DFT results

Calculations on the (0001) surface plane of rhombohedral Bi with r2SCAN+D4 yield a work function φ of 4.06 eV. Experiment gives Bi (R-3m) a work function of 4.35 eV (polycrystal).
With r2SCAN+rVV10, we obtain for the (110) surface plane of cubic perovskite NbSrO$_{3}$ a work function φ of 2.96 eV.